Calculated properties

InAl4P3As2 (space group Imm2), -3.6% biaxial strain in the (001) plane, other dimensions held | r²SCAN | strain energy 35.33 meV/atom | average in-plane stress (tensile positive) -7.559 GPa